DFT results

| formula | case | functional | remark | intrinsic coercive field from the path's steepest slope (forward) [MV/cm] | intrinsic coercive field from the path's steepest slope (backward) [MV/cm] |
|---|---|---|---|---|---|
| polar orthorhombic (Pca2_1) HfO2, Sc on 6.25% of cation sites, compensating O vacancies on 1.56% of O sites, uncompensated O vacancies on 1.56% of O sites | cell relaxed to zero stress, single Hf30Sc2O62 SQS, all units switched together via the tetragonal structure | r²SCAN+rVV10 | this method missed its lab check; real films switch at far lower fields | 16.6 | 14.6 |